Within r2SCAN meta-GGA, La3Cu2Ge3 [Cmcm] is found to have a La 5d orbital occupancy per atom of 2.1, an occupied La 5d band center relative to the Fermi level of -2.28 eV, a La 4f orbital occupancy per atom of 0.2, an occupied La 4f band center relative to the Fermi level of -1.78 eV, a Cu 3d orbital occupancy per atom of 9.7 and an occupied Cu 3d band center relative to the Fermi level of -3.47 eV.

Ra3Bi2O6 [I4/mmm] was studied in r2SCAN meta-GGA, where its Bi 6s orbital occupancy per atom equals 1.6, its occupied Bi 6s band center relative to the valence band maximum equals -9.70 eV, its Bi 6p orbital occupancy per atom equals 1.5, its occupied Bi 6p band center relative to the valence band maximum equals -4.90 eV, its O 2p orbital occupancy per atom equals 5.1 and its occupied O 2p band center relative to the valence band maximum equals -3.62 eV.

Within r2SCAN+rVV10, C24H36N2O6 [P-1] is found to have a C 2p orbital occupancy per atom of 2.8, an occupied C 2p band center relative to the valence band maximum of -4.65 eV, a H 1s orbital occupancy per atom of 0.6, an occupied H 1s band center relative to the valence band maximum of -5.69 eV, an O 2p orbital occupancy per atom of 4.9 and an occupied O 2p band center relative to the valence band maximum of -3.08 eV.

Within r2SCAN meta-GGA, Am4Pd3Cu [Pmm2] is found to have a Cu 3d orbital occupancy per atom of 9.7 and an occupied Cu 3d band center relative to the Fermi level of -3.10 eV.

Within r2SCAN meta-GGA, ThCr2Si2-type PrNi2As2 is found to have an As 4p orbital occupancy per atom of 3.7 and an occupied As 4p band center relative to the Fermi level of -4.57 eV.

PbPuO4 [Pbcm] was studied in r2SCAN+U, where its Pb 6s orbital occupancy per atom equals 1.8, its occupied Pb 6s band center relative to the valence band maximum equals -5.69 eV, its Pb 6p orbital occupancy per atom equals 0.8, its occupied Pb 6p band center relative to the valence band maximum equals -3.59 eV, its Pu 6d orbital occupancy per atom equals 1.6 and its occupied Pu 6d band center relative to the valence band maximum equals -3.97 eV.

Mo2Pt9Zn [P4/mmm] was studied in r2SCAN meta-GGA, where its Mo 4d orbital occupancy per atom equals 5.1, its occupied Mo 4d band center relative to the Fermi level equals -3.49 eV, its Pt 5d orbital occupancy per atom equals 8.9, its occupied Pt 5d band center relative to the Fermi level equals -3.90 eV, its Zn 3d orbital occupancy per atom equals 10 and its occupied Zn 3d band center relative to the Fermi level equals -7.39 eV.

TiV4Mn5 [P4/mmm] was studied in r2SCAN meta-GGA, where its Ti 3d orbital occupancy per atom equals 2.9, its occupied Ti 3d band center relative to the Fermi level equals -1.81 eV, its V 3d orbital occupancy per atom equals 3.9, its occupied V 3d band center relative to the Fermi level equals -1.99 eV, its Mn 3d orbital occupancy per atom equals 5.9 and its occupied Mn 3d band center relative to the Fermi level equals -2.33 eV.